First-principles data

At the r2SCAN+U+rVV10, with HSE06's ε∞ level, Mo1 O6 V3 (R3, rhombohedral) shows a low-frequency dielectric constant of 16.1.
At the r2SCANh level, As3 Ge2 Mg2 P1 (C2, monoclinic) shows a low-frequency dielectric constant of 11.0.
At the PBE0 level, hexagonal Li2O2 (P63/mmc) shows a low-frequency dielectric constant of 9.5.
According to B3LYP, Ruddlesden-Popper Ba2PbO4 has a low-frequency dielectric constant of 34.7.